Computed values

At the UppASD on a fit to orders in HSE06 level, Sr3Fe2O5 [Immm, No. 71] shows a T_N used for spin dynamics of 309 K and a line width Δν of the topmost magnon mode at room temperature of 2.5 THz.
According to UppASD on a fit to orders in HSE06, orthoferrite TbFeO3 has a T_N used for spin dynamics of 691 K, a frequency of the highest-energy spin-wave excitations at room temperature of 15.6 THz and a line width Δν of the topmost magnon mode at room temperature of 1.3 THz.
At the UppASD on a fit to orders in HSE06 level, Ba3FeNb2O9 [P-3m1, No. 164] shows a T_N used for spin dynamics of 6.0 K.